Compound & Symmetry & Method & Remark & Energy of mixing from MgZr3O and ZnZr3O in the Pm-3m structure [meV/atom] \\
\hline
cubic MgZnZr$_6$O$_2$ & Fm$\bar{3}$m & PBEsol & doubtful: the cell and its end members may not have kept one structure & 7.316 \\